With ωB97M-V/SMD//B3LYP-D4, we obtain for acid hydrolysis of the Si–N bond in the silicon nitride cluster model Si(NH₂)₂F-NHSiH₃ by H₃O⁺ in aqueous solution (4 additional explicit water molecules, 1 M etchant, associative mechanism) (remark: this method missed its lab check; a structure keeps a stray imaginary mode) an Eel(INT2, adduct) − Eel(separated reactants) of -96.8 kJ mol⁻¹.